DFT results

- Al2CoCu in Cmme, (110)-oriented surface, 4.2 Å film: EAM (force field) surface energy 1.34 J/m²
- CrGeTe2 in Pnnm, (001)-oriented surface, 6.1 Å film: DFT-PBEsol surface energy 0.59 J/m²